- In2GaP2As (I-4m2), (100) surface, 4.1 Å film: HSEsol VBM depth below vacuum 5.5 eV
- KTlCl₂ (potassium thallium chloride) (Fm3̄m, #225), (110) surface, 10.6 Å thick film: HSE06 VBM depth below vacuum 6.3 eV
- MgAgInSe₃ (magnesium silver indium selenide) (Cm, #8), (010) surface, 6.4 Å thick film: PBEsol VBM depth below vacuum 5.5 eV
- SnGe₄S₂Te₃ (112̄0) (R3m, #160), 6.1 Å thick film: r²SCAN VBM depth below vacuum 5.1 eV